Computed values

A Pt interstitial defect in cubic BAs in #216 was studied in hybrid DFT (HSE06) (remark: a lower state may be missing; spin-orbit coupling matters here, and is left out; less sure for a partly filled d or f shell; this method missed its lab check), where its (+1/0) thermodynamic transition level above the valence band edge equals 0.24 eV and its (+1/0) thermodynamic transition level below the conduction band edge equals 1.59 eV. A Si interstitial defect in ordered Mg0.125Zn0.875Se in #216 (ordered alloy) was studied in hybrid DFT (HSE06) (remark: a lower state may be missing; the guest may have taken a host atom's site; the host's gap may be too narrow; this method missed its lab check), where its (+4/+2) thermodynamic transition level above the valence band edge equals 0.76 eV and its (+4/+2) thermodynamic transition level below the conduction band edge equals 1.73 eV. Within r2SCAN+rVV10 with HSE06 band edges, Al-site Re in Al1 Sb1 (remark: spin-orbit coupling matters here, and is left out; less sure for a partly filled d or f shell) is found to have a (+1/0) thermodynamic transition level above the valence band edge of 0.39 eV, a (+1/0) thermodynamic transition level below the conduction band edge of 1.36 eV, a (0/-1) thermodynamic transition level above the valence band edge of 1.48 eV and a (0/-1) thermodynamic transition level below the conduction band edge of 0.28 eV. La-site Ca in rhombohedral perovskite LaAlO3 (spin state with total moment 1 μB for defect charge 0 and 0 μB for defect charge -1) was studied in HISS (remark: this method missed its lab check), where its (0/-1) thermodynamic transition level above the valence band edge equals 0.62 eV and its (0/-1) thermodynamic transition level below the conduction band edge equals 5.54 eV. Ga-site Ce in corundum-type Ga2O3 was studied in hybrid DFT (HSE06) (remark: less sure for a partly filled d or f shell; a charge may not be stable; the carriers may be the host's own; the host's gap may be too narrow; not checked against measurements), where its (+2/+1) thermodynamic transition level above the valence band edge equals 0.19 eV and its (+2/+1) thermodynamic transition level below the conduction band edge equals 4.45 eV. Within r2SCAN+rVV10 with HSE06 band edges + a hydrogenic model with r2SCAN's band mass, Te-site Br in Bi1 Sb1 Te3 in #10 (ordered alloy, 1e, local environment 2Sb+4Bi, average bond 3.23 Å) (remark: an unsure finite-size correction; spin-orbit coupling matters here, and is left out; this method missed its lab check) is found to have a (+1/0) thermodynamic transition level above the valence band edge of 0.60 eV and a (+1/0) thermodynamic transition level below the conduction band edge of 0.00 eV. A Zn interstitial defect in ordered Ga0.25Al0.75P in #215 (ordered alloy) was studied in hybrid DFT (HSE06) (remark: a lower state may be missing; the guest may have taken a host atom's site; this method missed its lab check), where its (+2/0) thermodynamic transition level above the valence band edge equals 1.42 eV and its (+2/0) thermodynamic transition level below the conduction band edge equals 0.89 eV. an adatom of Al on the S face on free-standing monolayer MoSSe (Janus 2H) was studied in hybrid DFT (HSE06) (remark: depends on the cell's size; such values missed their lab check), where its (+1/0) thermodynamic transition level above the valence band edge equals 1.60 eV, its (+1/0) thermodynamic transition level below the conduction band edge equals 0.51 eV, its charge-state transition energy E(+1/0) on the absolute vacuum scale equals -4.47 eV, its (0/-1) thermodynamic transition level above the valence band edge equals 2.30 eV, its (0/-1) thermodynamic transition level below the conduction band edge equals -0.19 eV and its charge-state transition energy E(0/-1) on the absolute vacuum scale equals -3.77 eV.